## HfO2(-111) (monoclinic, hydroxylated, 2.3 terminal OH nm⁻² + 2.3 bridging OH nm⁻²), surface Hf atom (bonded to 6 O, and to O of the adsorbate; 2.0 Å below the adsorbate-free surface's top heavy atom) beside reacted SiMe3(OMe) (split into C3H9Si (on O) and CH3O (on Hf)), adsorbed at a surface density of 0.76 × 10¹⁴ per cm²
PBEsol ΔSCF on r2SCAN+rVV10 geometries results
remark: its lab check passed, but had no case like this; its calibration, in a metal, may not carry over; other products may be lower; less sure for a transition metal in a compound
Hf 4f7/2 XPS peak position on a binding-energy scale zeroed at the adsorbate-free surface's vacuum level and calibrated with one measured line: 20.81 eV